Computed values

## B1 C2 Ta1 [P63mc]
PBE results
electron effective mass m*: 0.10 mₑ